TASK on r2SCAN geometries predicts that β-Ga2O3 (C2/m) with 4.17% V occupancy of the Ga sublattice (N_V = 1.6×10²¹ cm⁻³) (neutral dopant in a periodic supercell, site coordinated by 6 O, undoped r2SCAN lattice parameters, Cs site symmetry, without SOC) (remark: not checked against measurements) has a calculated mean energy of the second-lowest majority-spin V d level in the gap above the valence band edge of 2.67 eV, a calculated bottom of the second-lowest majority-spin V d level in the gap (above the valence band edge) of 2.65 eV, a calculated top of the second-lowest majority-spin V d level in the gap (above the valence band edge) of 2.69 eV, an occupancy of the second-lowest-lying majority-spin V d gap state of 100 % and a share on V of the second-lowest majority-spin V d level in the gap of 86 %.